First-principles data

crystal  case  theory  remark  transition-state energy relative to the initial state, excluding zero-point energy [eV]
outward diffusion of Si at the Pd(111) surface  1.7 Si atoms/nm², from its most stable site 2.15 to 4.3 Å deep to that on the surface  rev-vdW-DF2  not checked against measurements; metastable, as a structure with a displaced host atom lies lower; the saddle leads to a state with a displaced host atom; not the effective barrier, as the route passes a lower minimum that would trap the atom  0.37
inward diffusion of O at the TiN(100) surface  1.4 O/nm², most stable site at depth ≤ 2.15 Å → most stable site at 2.15–4.3 Å depth  rev-vdW-DF2  not checked against measurements; a host atom moved far off its site; not the effective barrier, as the route passes a lower minimum that would trap the atom  3.36
H in-diffusion at the Si-terminated (10-11) surface of hexagonal MoSi2  1.4 H/nm², most stable site at depth ≤ 2.15 Å → most stable site at 2.15–4.3 Å depth  RPBE on rescaled rev-vdW-DF2 geometries  not checked against measurements; not the effective barrier, as the route passes a lower minimum that would trap the atom  0.42
N in-diffusion at C49-TiSi2(021) with Si termination  axes a < c < b, the most weakly bound atom of an adsorbed layer of 9.8 N atoms/nm² (8 per cell), with the others left on the surface, from its most stable site on the surface to that up to 2.37 Å deep  RPBE on rescaled rev-vdW-DF2 geometries  not checked against measurements; the real surface would probably be partly covered by its own adatoms; the layer reconstructs the surface, and other reconstructions may be lower; metastable, as a structure with one of the layer's atoms under the surface lies lower; a lower route may have been missed; the highest saddle may be that of a move along the surface; not the effective barrier, as the route passes a lower minimum that would trap the atom  0.48
inward N diffusion step at the Ti5Si3(0001) surface terminated by Si and Ti  initial state: most stable surface site, final state: most stable subsurface site down to 2.15 Å, moving atom: the most weakly adsorbed of 2 N per cell (4.2 nm⁻²), others remain adsorbed  r2SCAN+rVV10 on rescaled rev-vdW-DF2 geometries  not checked against measurements; the slab may have a lower magnetic state; metastable, as a structure with one of the layer's atoms under the surface lies lower; a whole plane shifted sideways, so it may depend on the slab's size; a lower route may have been missed; not the effective barrier, as the route passes a lower minimum that would trap the atom  0.63
O penetration into Ru(10-10)  4.3 at./nm² of adsorbed O (3 per simulation cell), weakest-bound atom migrating from the shallower (≤ 2.15 Å) to the deeper (2.15–4.3 Å) subsurface region, most stable site in each, others as surface spectators  BEEF-vdW on rescaled rev-vdW-DF2 geometries  not checked against measurements; not the effective barrier, as the route passes a lower minimum that would trap the atom  1.92